First-principles data

Q: What does r2SCAN+SOC give for palladium-site antimony in beta-CuPd (on 1 of 16 sublattice sites) (remark: doubtful: it includes the strain energy of another functional's geometry)?
A: The substitution energy is -0.36 eV.

Q: What does HSE06 give for lead-site tin in tetragonal O3PbTi in #99 (on 1 of 8 sublattice sites) (remark: doubtful: it includes the strain energy of another functional's geometry)?
A: The substitution energy is 0.16 eV.

Task: estimate the MS-PBEl result for vanadium-site cobalt in D022 Al3V in #139 (on 1 of 9 sublattice sites).
Answer: substitution energy 0.80 eV

Q: What does r2SCAN+rVV10 give for oxygen-site silicon (next to 4 La) in pyrochlore-type La2O7Zr2 (on 1 of 28 sublattice sites)?
A: The substitution energy is 11.73 eV.